Q: What does GGA-PBE give for BClNa4O3 (P-6m2)?
A: The net magnetic moment is 0.00 μB per atom.

Q: What does r2SCAN+U give for F7LiMgV (C2)?
A: The volume is 11.0 Å³ per atom.

Task: estimate the rev-vdW-DF2 result for erniggliite (As2S6SnTl2).
Answer: net magnetic moment 0.00 μB per atom

Task: estimate the r²SCAN result for BaYCuCoO5 (P4mm).
Answer: net magnetic moment 0.00 μB per atom

Task: estimate the r²SCAN result for O7Pb2Sr3 (Cmc2_1).
Answer: formation energy -2.11 eV per atom

Q: What does DD-r2SCANH with spin-orbit coupling give for NbS4Tl3 (I-43m)?
A: The theoretical band gap is 2.95 eV.
As measured, it has a band gap of 2.58 eV.

Task: estimate the r2SCAN+rVV10 result for AgSbTe2 (I-42d).
Answer: formation energy 0.11 eV per atom
Experiment gives AgSbTe2 (Fm-3m) a formation enthalpy of -44.5 kJ/mol (298 K, EMF).

Q: What does an optimally tuned hybrid (PBE-based) give for NaClO4·H2O (C2/c)?
A: The theoretical excess of the least direct gap over the band gap, by the optimally tuned hybrid is 0.00 eV, the tuned share of exact exchange at short range is 46.9 % and the spread of the Wannier function that it's tuned on is 2.58 Å².